## HfZrO₄ in Pc, no. 7, C-Si pair (C(O)–Si(Hf)), polar orthorhombic phase, Hf and Zr in alternate (001) planes, charge +4, at a 4-fold site of O, C1 symmetry, local vibrational mode: the 3rd highest of 5, mainly a stretch of O-Si
DFT-r2SCAN results
modal KE fraction (O neighbour, 1.66 Å from defect Si): 0.53
fraction of the mode's kinetic energy localized on the defect's Si atom: 0.33
modal KE fraction (O neighbour, 1.68 Å from defect Si): 0.07

## monoclinic HfO₂ in P2₁/c, no. 14, Si-Sn pair (Si(Hf)–Sn(Hf)), charge -2, C1 symmetry, local vibrational mode: the 3rd highest of 3
DFT-r2SCAN results
remark: the structure may be metastable in r2SCAN; may lie within the host's longitudinal optical band
modal KE fraction (O neighbour, 1.67 Å from defect Si): 0.36
fraction of the mode's kinetic energy localized on the defect's Si atom: 0.25
modal KE fraction (O neighbour, 1.65 Å from defect Si): 0.16

## beta-Si3N4 in P63/m, Hf on Si's site next to Mg on Si's site, charge -1, C1 but nearly Cs symmetry, local vibrational mode: the 2nd highest of 2, mostly of atoms other than the defect's Mg
DFT-r2SCAN results
fractional contribution to the mode's kinetic energy from the larger contributor of 2 nitrogen atoms 1.90 Å from the defect's magnesium: 0.47
mode kinetic energy fraction on N at 1.90 Å from the defect Mg atom (lower value of 2 such neighbors): 0.28

## alpha-quartz SiO₂ in P3₂21, no. 154, F-P pair (F(O)–P(Si)), charge 0, C1 symmetry, local vibrational mode: the highest of 3, mostly of atoms other than the defect's P and F, in a phonon gap
DFT-r2SCAN results
modal KE fraction (O neighbour, 1.63 Å from defect P): 0.28
modal KE fraction (O neighbour, 1.60 Å from defect P): 0.15
modal KE fraction (O neighbour, 1.64 Å from defect P): 0.15
normalised kinetic energy distribution (KED) weight of the Si atom contributing more to the mode out of 2 nearby: 0.10
normalised kinetic energy distribution (KED) weight of the Si atom contributing less to the mode out of 2 nearby: 0.06
fraction of the mode's kinetic energy localized on the defect's F atom: 0.05

## diamond cubic Si in Fd3̄m, no. 227, N-F pair (N(Si)–Fᵢ), charge 0, C1 but nearly Cs symmetry, local vibrational mode: the highest of 3, mainly a stretch of Si-F
DFT-r2SCAN results
fraction of the mode's kinetic energy localized on the defect's F atom: 0.64
squared amplitude of the normalized mass-weighted eigenvector on a Si atom 1.61 Å from the defect F: 0.33
fraction of the mode's kinetic energy localized on the defect's N atom: 0.02
displacement angle θ relative to ⟨111⟩ (defect F): 5 deg

## wurtzite GaN in P6₃mc, no. 186, Li replacing Ga, charge 0, Cs but nearly C3v symmetry, local vibrational mode: the 4th highest of 5, in a phonon gap
DFT-r2SCAN results
fraction of the mode's kinetic energy localized on the defect's Li atom: 0.38
modal KE fraction (N neighbour, 1.95 Å from defect Li): 0.17
modal KE fraction (N neighbour, 2.10 Å from defect Li): 0.09
normalised kinetic energy distribution (KED) weight of the Ga atom contributing more to the mode out of 2 nearby: 0.08
normalised kinetic energy distribution (KED) weight of the Ga atom contributing less to the mode out of 2 nearby: 0.07
modal KE fraction (N neighbour, 2.16 Å from defect Li): 0.03

## MgO in Fm-3m, B on Mg's site next to B on Mg's site, charge 0, C2 symmetry, local vibrational mode: the 4th highest of 6, shared by the defect's B and B
DFT-r2SCAN results
remark: the structure may be metastable in r2SCAN
proportion of the vibrational mode's kinetic energy carried by the other atom of the defect's B pair: 0.31
proportion of the vibrational mode's kinetic energy carried by one atom of the defect's boron pair: 0.30
fractional contribution to the mode's kinetic energy from the larger contributor of 2 oxygen atoms 1.49 Å from the defect's boron: 0.04
mode kinetic energy fraction on O at 1.49 Å from the defect B atom (lower value of 2 such neighbors): 0.04
fractional contribution to the mode's kinetic energy from the larger contributor of 2 oxygen atoms 1.62 Å from the defect's boron: 0.04
mode kinetic energy fraction on O at 1.62 Å from the defect B atom (lower value of 2 such neighbors): 0.04

## InGaZnO4 in P2/m, Li on Zn's site next to interstitial H, Ga and Zn ordered in rows, charge 0, C1 symmetry, local vibrational mode: the highest of 3, mainly a stretch of O-H
DFT-r2SCAN results
fraction of the mode's kinetic energy localized on the defect's H atom: 0.94
modal KE fraction (O neighbour, 1.00 Å from defect H): 0.06